DFT results

r²SCAN gives Sr8Mg [I4/mmm] a calculated band gap of 0.0 eV.

HSE gives HfAlC2 [P4/mmm] a calculated band gap of 0.0 eV.